Computed values

Formula & Space group & System & Method & Remark & Result \\
\hline
Ti5CoSb2 & I4/mcm & +3% (100) biaxial strain, out-of-plane dimension fixed & DFT-PBE & - & N(E) within ~0.4 eV of E_F 1.359 states/eV per atom; ΔE vs. the undeformed cell 24.55 meV/atom; avg. in-plane stress (+ = tension) 6.846 GPa \\
HfV4C3 & P63/mmc & at a pressure of 7.5 GPa & DFT-r2SCAN & - & N(E) within ~0.4 eV of E_F 0.629 states/eV per atom \\
Hf6CN5 & C2/m & +1.6% uniaxial strain along [100] & DFT-PBEsol & - & N(E) within ~0.4 eV of E_F 0.257 states/eV per atom \\
WMo2ReS8 & P3m1 & - & revTPSS & - & N(E) within ~0.4 eV of E_F 0.246 states/eV per atom; electron spin polarization in an energy window around E_F 15.36 %; largest single-site spin moment (m_max) 0.350 μ_B \\
W3NbSe2Te6 & Pm & - & r²SCAN+D3(BJ) & - & N(E) within ~0.4 eV of E_F 0.295 states/eV per atom \\
NbZrVN3 & Fmm2 & - & DFT-PBE & - & N(E) within ~0.4 eV of E_F 0.468 states/eV per atom; largest single-site spin moment (m_max) 1.037 μ_B \\
NbAl5 & P6322 & - & optB88-vdW & doubtful: the average over energy may be far from the value at the Fermi level itself, and can even change the other way & N(E) within ~0.4 eV of E_F 0.509 states/eV per atom \\
Ta2VC3 & C2/c & +1.12% shear strain between [100] and [010] & DFT-r2SCAN & - & N(E) within ~0.4 eV of E_F 0.421 states/eV per atom; ΔE vs. the undeformed cell 0.855 meV/atom; tangential stress 2.299 GPa \\
HfZr2Ti3N6 & P3m1 & - & MS2 & - & N(E) within ~0.4 eV of E_F 0.374 states/eV per atom \\
WSiC2 & P3m1 & - & MS2 & - & N(E) within ~0.4 eV of E_F 0.322 states/eV per atom \\
MnO & I-4m2 & - & DFT (LDA) & doubtful & N(E) within ~0.4 eV of E_F 0.111 states/eV per atom \\
Ta2NbCo9 & P4/mmm & -0.75% uniaxial strain parallel to [110] & DFT-PBE & - & N(E) within ~0.4 eV of E_F 1.070 states/eV per atom; ΔE vs. the undeformed cell 0.847 meV/atom; σ_uniaxial (tensile > 0) -2.871 GPa \\
La4Mn3FeSi4 & Pmm2 & +1.5% (001) biaxial strain & DFT-PBEsol & - & N(E) within ~0.4 eV of E_F 0.928 states/eV per atom; electron spin polarization in an energy window around E_F -37.66 %; largest single-site spin moment (m_max) 1.809 μ_B; ΔE vs. the undeformed cell 2.512 meV/atom; avg. in-plane stress (+ = tension) 1.233 GPa \\
TaNbO4 & Pmmm & +1% uniaxial strain parallel to [010] & rev-vdW-DF2 & - & N(E) within ~0.4 eV of E_F 0.405 states/eV per atom \\
LiMn2O3 & C2/c & +3% biaxial strain in the (100) plane & r²SCAN+rVV10 & not the ground state & N(E) within ~0.4 eV of E_F 0.252 states/eV per atom; electron spin polarization in an energy window around E_F 99.30 %; largest single-site spin moment (m_max) 3.902 μ_B; ΔE vs. the undeformed cell 4.159 meV/atom; avg. in-plane stress (+ = tension) 1.065 GPa \\
Ti2CN & Cmmm & - & DFT-r2SCAN & - & N(E) within ~0.4 eV of E_F 0.294 states/eV per atom \\